When bulk AlSb (F-43m) in which 3.12% of the aluminum sites are occupied by magnesium (impurity density 5.4×10²⁰ cm⁻³) (periodic array of neutral dopants, at the undoped r2SCAN+rVV10 lattice, no spin-orbit coupling) is calculated with LAK on r²SCAN geometries (remark: not checked against measurements), the energy of the conduction valley at L relative to the band edge (undoped host) is 0.216 eV, the change on doping in the energy of the conduction valley at L relative to the band edge is 0.006 eV, the energy of the conduction valley at Γ relative to the band edge (undoped host) is 0.706 eV and the change on doping in the energy of the conduction valley at Γ relative to the band edge is 0.018 eV.
We ran TASK on r²SCAN geometries on GaP:Mg (F-43m, [Mg] = 1.5×10²¹ cm⁻³, 6.25% of the Ga sublattice) (periodic array of neutral dopants, at the undoped r2SCAN lattice, no spin-orbit coupling) (remark: not checked against measurements) and found that its energy of the conduction valley at L relative to the band edge (undoped host) is 0.239 eV, its change on doping in the energy of the conduction valley at L relative to the band edge is -0.053 eV, its energy of the conduction valley at Γ relative to the band edge (undoped host) is 0.808 eV and its change on doping in the energy of the conduction valley at Γ relative to the band edge is -0.012 eV.
We ran r2SCAN on GaAs (F-43m) with Tl on 1.56% of the Ga sites (3.4×10²⁰ cm⁻³) (periodic array of neutral dopants, at the undoped r2SCAN lattice, no spin-orbit coupling) (remark: not checked against measurements) and found that its energy of the conduction valley at L relative to the band edge (undoped host) is 0.410 eV and its change on doping in the energy of the conduction valley at L relative to the band edge is 0.000 eV.